RPBE on rescaled r2SCAN geometries run on zirconium(III) nitride (ZrN) [Fm-3m], bound O–vacancy pair, with the vacancy on the Zr site,, 3 Zr and 4 N around the O atom, energy to form the vacancy counted, O2 gas as the O source, removed Zr placed in a pure Zr reservoir (remark: not checked against measurements; a site further from the vacancy may bind it more) finished: solution energy (without zero-point energy) = 2.02 eV, solution energy (with zero-point energy from r2SCAN) = 2.07 eV
PBE0-D3(BJ)//ωB97X-D3(BJ) run on gas-phase dissociative ionization e⁻ + Ti(vinyl)(NMe2)3 → Ti(NMe2)3⁺ + C2H3 + 2 e⁻ (remark: not checked against measurements) finished: thermochemical threshold energy at 0 K = 8.67 eV
rev-vdW-DF2 run on Zr in place of one Ni atom 0.7 Å below the Ni-terminated δ-Ni2Si(100) surface, axes b < a < c finished: height of Zr above the clean surface's top atoms = -0.34 Å, displacement of Zr from the lattice site = 0.71 Å, distance from Zr to the nearest Ni = 2.42 Å, distance from Zr to the nearest Si = 2.75 Å, Bader charge of Zr = 1.42 e, largest displacement of a host atom = 1.04 Å
r2SCAN+rVV10 run on perovskite BaZrO3 with 2 Ta for Zr and 1 Ba vacancy in 8 formula units, lowest arrangement found, stress-free, space group R-3m, pseudocubic axes a ≤ b ≤ c (remark: not checked against measurements) finished: lattice constant a = 4.149 Å, lattice constant b = 4.149 Å, lattice constant c = 4.149 Å, volume per formula unit = 71.42 Å³, mean bond angle at the anions that join octahedra = 175.0 degrees, largest deviation of a cell angle from 90° = 0.2 degrees